Simulation summary

crystal, system, theory, remark, result
aqueous-phase scission of the indium–nitrogen bond in In(OH)F(H2O)-NHIn(OH)2(H2O) (a molecular model for InN) by HCl, "3 additional explicit water molecules, 1 M preassociated etchant, incoming ligand binds to the metal first", ωB97M-V/SMD//B3LYP-D4, "this method missed its lab check; the vibrations don't confirm a saddle; includes the metal's uptake of water; the metal may hold too few waters; forms with a further bridge, which can be much lower, were left out", electronic energy of the first transition state (In-Cl bond formation) relative to the separated reactants -149.2 kJ mol⁻¹
oxidation of the Ge–Si bond in the SiGe cluster model GeH(SiH3)F-SiH3 by HO2⁻ in water, "with 3 extra water molecules treated explicitly, 1 mol L⁻¹ etchant, oxidation via a multistep mechanism", ωB97M-V/SMD//B3LYP-D4, "this method missed its lab check; no saddle was found, so a constrained structure stands in for it", electronic energy of the first transition state relative to the separated reactants -32.5 kJ/mol
"SiH2(OH)-Si(SiH3)2GeH3/HF2⁻ etch reaction (SiGe cluster model, Si-Si bond breaking, aqueous)", "with 3 extra explicit water molecules and 1 M etchant, via an associative route", ωB97M-V/SMD//B3LYP-D4, "this method missed its lab check; no saddle was found, so a constrained structure stands in for it", electronic energy of the first transition state (Si-F bond formation) relative to the separated reactants -12.3 kJ mol⁻¹; electronic energy of TS2 (Si–Si bond cleavage) relative to separated reactants -34.5 kJ mol⁻¹
oxidative attack of H2O2 on the Ga–As bond of the Ga(OH)2(H2O)–AsH2 cluster model of GaAs in water, "with 3 extra water molecules treated explicitly, 1 mol L⁻¹ etchant, oxidation via a multistep mechanism", ωB97M-V/SMD//B3LYP-D4, this method missed its lab check; includes the metal's uptake of water; the metal may hold too few waters, "electronic energy of the first transition state relative to the separated reactants (Ga-O forms, Ga-O breaks and 3 H transfers) -1.6 kJ/mol; electronic energy of the pre-cleavage intermediate bearing a new non-water ligand on the metal, referenced to the free reactants -62.9 kJ mol⁻¹"
"aqueous cleavage of the Si-C bond of SiF3-CH=CH2 (a cluster model of a low-k film, as made or after a plasma) by F⁻", "with 3 extra explicit water molecules and 1 M etchant, via an associative route", ωB97M-V/SMD//B3LYP-D4, "this method missed its lab check; no saddle was found, so a constrained structure stands in for it", electronic energy of the first transition state (Si-F bond formation) relative to the separated reactants -24.1 kJ mol⁻¹
the aqueous cleavage of the Si-O bond of Si(OSiH3)2F-OSiH3 (a cluster model of SiO2) by OH⁻, "3 further explicit waters, etchant at 1 mol/L, associative path", ωB97M-V/SMD//B3LYP-D4, "this method missed its lab check; no saddle was found, so a constrained structure stands in for it", electronic energy of the first transition state (Si-O bond formation) relative to the separated reactants -40.9 kJ mol⁻¹
"rupture of the Si–N linkage of Si(NHSiH3)2F-NHSiH3, a molecular model of silicon nitride, by HF together with H3PO4 in aqueous medium", "microsolvated by 3 additional H2O, c(preassociated etchant) = 1 mol/L, associative path", ωB97M-V/SMD//B3LYP-D4, "this method missed its lab check; no saddle was found, so a constrained structure stands in for it", electronic energy of the first transition state (Si-F bond formation) relative to the separated reactants -28.3 kJ mol⁻¹
"Si-Br scission by HF2⁻ (aq., Si(SiH3)3-Br cluster for post-halogen-etch Si)", "with 2 extra explicit water molecules and 1 M etchant, via an associative route", ωB97M-V/SMD//B3LYP-D4, "this method missed its lab check; no saddle was found, so a constrained structure stands in for it", electronic energy of the first transition state (Si-F bond formation) relative to the separated reactants -22.4 kJ mol⁻¹; electronic energy ΔE of the second TS (rupture of the Si–Br bond) measured from the separated reactants -78.9 kJ mol⁻¹
the aqueous cleavage of the Si-O bond of Si(CH3)2-O in the ring Si(CH3)2O(SiH2O) (a cluster model of a low-k organosilicate) by F⁻, "3 further explicit waters, etchant at 1 mol/L, associative path", ωB97M-V/SMD//B3LYP-D4, this method missed its lab check, electronic energy of the first transition state (Si-F bond formation) relative to the separated reactants -24.9 kJ mol⁻¹; relative electronic energy of the adduct intermediate (separated reactants set to zero) -65.2 kJ mol⁻¹; electronic energy ΔE of the second TS (rupture of the Si–O bond) measured from the separated reactants -59.7 kJ mol⁻¹; electronic energy of the product complex relative to the isolated reactants -114.8 kJ mol⁻¹
reaction of HF and H3O⁺ with Ge(GeH3)2(OH)-GeH3 in water breaking the Ge-Ge bond (cluster model of Ge), "microsolvated by 3 additional H2O, c(preassociated etchant) = 1 mol/L, associative path", ωB97M-V/SMD//B3LYP-D4, this method missed its lab check; a structure keeps a stray imaginary mode, electronic energy of the first saddle point (Ge–F bond making with H transfer) relative to the separated-reactant asymptote -52.2 kJ mol⁻¹
reaction of HF and H3O⁺ with GeH(GeH3)2-GeH3 in water breaking the Ge-Ge bond (cluster model of Ge), "explicit solvation +3 H2O, 1 M etchant, components pre-bound, dissociative mechanism", ωB97M-V/SMD//B3LYP-D4, this method missed its lab check, electronic energy of the first transition state relative to the separated reactants (Ge-Ge breaks and 2 H transfers) 125.1 kJ/mol; electronic energy of the intermediate relative to the separated reactants (with the bond broken and nothing in its place) 71.7 kJ/mol; electronic energy of the product complex relative to the isolated reactants -22.9 kJ mol⁻¹